AM05 predicts that MgZn5Y4Mn2 [I4mm] (remark: doubtful: it includes the strain energy of another functional's geometry) has an energy of mixing from Mg3Y2Mn and Zn3Y2Mn in the P4/mmm structure of 4.952 meV/atom.